DFT results

RuO4 adsorbed on Ru(0001) precovered with 1 ML H in fcc hollows (not dissociated, surface concentration 0.99E14 cm-2) was studied in vdW-DF2 (remark: at best metastable, as a reacted form is lower in r2SCAN+rVV10), where its shortest O-Ru bond length between adsorbate and surface equals 2.28 Å.